DFT results

At the r2SCAN+rVV10 level, Na₂PbCl₆ (R3̄) shows an ab-plane effective electron mass of 2.4 m_e and an electron effective mass along the c axis of 1.4 m_e. According to r2SCAN+rVV10, C7H4FeN2O6 (Pna21) has a calculated bandgap of 0.88 eV.